Simulation summary

compound; symmetry; method; remark; ΔEf [eV atom⁻¹]; expt.
geikielite (MgTiO3); R-3; TPSS; doubtful: it includes the strain energy of another functional's geometry; -3.03; formation enthalpy = -1576.2 kJ/mol
MgZn3Te4; P-43m; PBEsol; -; -0.48; -
B₂NP; P3m1; PBEsol; -; -0.34; -
Heusler TiPd₂Sn; Fm-3m; r2SCAN; -; -0.61; -